First-principles data

Crystal, Space group, System, Functional, Remark, Result
Ca3AlAsO3, P63/mmc, -, PBEsol, doubtful, average ε∞ 6.479; direction-averaged n(0) 2.546
Rb2Ag2TiSe4, C222, -, r2SCAN+D3(BJ), -, average ε∞ 5.099; direction-averaged n(0) 2.258
CsTlCu2Br3Cl, P1, -, r2SCAN+D4, -, average ε∞ 3.420; direction-averaged n(0) 1.849
orthorhombic perovskite LaInO3, -, -, r2SCAN+D3(BJ)-ATM, -, average ε∞ 4.479; direction-averaged n(0) 2.116
CdPb2S3, Immm, (001) plane strained biaxially by -0.8%, PBEsol, doubtful, average ε∞ 14.60; direction-averaged n(0) 3.821
Rb2SrPb2Se4, C2/m, -, PBEsol, doubtful, average ε∞ 6.390; direction-averaged n(0) 2.528
BaGa2SeSTe2, Ama2, -, r2SCAN+D3(BJ)-ATM, -, average ε∞ 6.037; direction-averaged n(0) 2.457
MgHgZn3S5, R3m, -, PBEsol, doubtful, average ε∞ 6.352; direction-averaged n(0) 2.520
RbAgHfF6, P312, -, EV93, -, average ε∞ 2.024; direction-averaged n(0) 1.423; linear birefringence (e-ray index minus o-ray index) -0.058
BaSrLaTaO6, Cm, -, r2SCAN+D3(BJ), -, average ε∞ 4.221; direction-averaged n(0) 2.055
YScAu2O6, P2/m, -, r2SCAN, doubtful, average ε∞ 6.627; direction-averaged n(0) 2.574
B3N2P, C222, -, PBEsol, doubtful, average ε∞ 6.859; direction-averaged lattice contribution to the thermal conductivity at 300 K 101.6 W/m·K; mean κ_lat of the monoisotopic crystal at T = 300 K 108.1 W/m·K; direction-averaged n(0) 2.619